{"formula": "Al4NP3", "sg": "R3m", "case": "(11-20)-oriented surface, 3.7 Å film", "xc": "DFT-r2SCAN", "CBM depth below vacuum [eV]": 3.4}
{"formula": "ThPo2Br2", "sg": "C2/m", "case": "(001)-oriented surface, 6.7 Å film", "xc": "DFT-r2SCAN", "CBM depth below vacuum [eV]": 4.1}
{"formula": "InAl3As4", "sg": "P3m1", "case": "(11-20)-oriented surface, 10.2 Å film", "xc": "HLE16", "CBM depth below vacuum [eV]": 4.5}
{"formula": "AsP3", "sg": "Pm", "case": "two-dimensional structure, 3 layers", "xc": "HSE12", "remark": "doubtful", "CBM depth below vacuum [eV]": 3.8}